With r2SCAN meta-GGA, we obtain for Sc₂Fe₃Ir (space group No. 166) an E_f of -0.5 eV/atom.
Calculations on Ag₂MgGeTe₄ (space group No. 121) with HSE06 hybrid DFT yield a theoretical band-gap energy of 0.8 eV.
With DFT (HSE06), we obtain for MgV5O10 (space group P1) a HSE06 generalized Kohn–Sham gap underlying the G₀W₀ calculation of 1.73 eV.
With r2SCAN+U+rVV10, we obtain for Ba₂SrY₂Cu₂PtO₁₀ (space group No. 12) a mass per unit volume of 6.82 g cm⁻³ and an energy relative to the most stable decomposition products of -8 meV/atom.